Zr in place of one N atom 0.8 Å below the N-terminated ε-TaN(10-11) surface (Zr relaxes off the site) was studied in r2SCAN+rVV10 on rescaled rev-vdW-DF2 geometries (remark: the same calculation in rev-vdW-DF2 missed its lab check on pure metals), where its substitution energy (Zr taken from solid Zr, N returned to gaseous NH3 minus 3/2 H2) equals 2.00 eV. H in place of one Ti atom 1.3 Å below the Si-terminated C49-TiSi2(021) surface (axes a < c < b, H sits at the side of the vacancy, whose formation is included) was studied in BEEF-vdW on rescaled rev-vdW-DF2 geometries (remark: the same calculation in rev-vdW-DF2 missed its lab check on pure metals; the real surface would probably be partly covered by its own adatoms; metastable, as the impurity lies lower away from the site), where its substitution energy (H taken from gaseous ½ H2, Ti returned to solid Ti) equals 3.05 eV and its segregation energy (from the like site 4.5 Å deep, negative if this site is favored) equals -0.88 eV. Pd on Ta's site in amorphous Ta39Al14N47 (mean over sites) was studied in PBEsol on r2SCAN geometries (remark: not checked against measurements; a learned potential made the glass), where its substitution energy (against bulk Pd and bulk Ta) equals 1.65 eV. Within BEEF-vdW on rescaled rev-vdW-DF2 geometries, one H atom replacing an Ni atom in the topmost plane of the spin-polarized, ferromagnetic Ni(111) surface (H sits at the side of the vacancy, whose formation is included) (remark: the same calculation in rev-vdW-DF2 missed its lab check on pure metals; metastable, as the impurity lies lower away from the site) is found to have a substitution energy (H taken from gaseous ½ H2, Ni returned to ferromagnetic solid Ni) of 0.76 eV and a segregation energy (from the like site 4.0 Å deep, negative if this site is favored) of -0.77 eV.